## cubic Cd3ZnSe4 (P-43m, No. 215), In substituting for Zn (In_Zn), 1 in every 4 substituted
PET-OMAD-S+D3(BJ) (machine-learned potential) results
substitution energy E_sub: 0.49 eV

## tetragonal B4AsPSb2 (P-42m, No. 111)
MACE-MPA-0 (machine-learned potential) results
V/N: 15.5 Å³/atom

## monoclinic ScGaO3(100) surface (C2/m, No. 12), t_film = 6.3 Å
DFT (LDA) results
electron affinity χ: 3.46 eV

## rhombohedral CuZn (R-3m, No. 166)
DFT-PBEsol results
DOS within ~0.2 eV of E_F: 0.272 states/eV per atom
mean magnitude of the group velocity on the Fermi surface: 11.55 10⁵ m/s